A freestanding sheet of arsenic(III) selenide (biaxial in-plane strain ε = +2.4%) was studied in r2SCAN, where its average nearest-neighbor distance ⟨dNN⟩ equals 2.477 Å, its z_max − z_min of the atomic positions equals 5.747 Å, its shortest Se–neighbor distance in the first coordination shell equals 2.389 Å and its longest Se–neighbour distance in the first coordination sphere equals 2.863 Å.